DFT results

## tetragonal WCr₂Ga [P4/mmm]
DFT-r2SCAN results
real part of the dielectric constant at a wavelength of 633 nm: 23
imaginary dielectric function ε2(633 nm): 24

## Fe2Ni6Cu [C2/m]
DFT-r2SCAN results
ωp: 5.92 eV
root mean square (RMS) electron velocity on the Fermi surface: 4.55 ×10⁵ m/s
bulk resistivity × electron mean free path: 9.57 ×10⁻¹⁶ Ω m²
smallest intraband plasma frequency: 5.86 eV
maximum plasma frequency: 6.02 eV
resistivity × MFP along the best axis: 8.74 ×10⁻¹⁶ Ω m²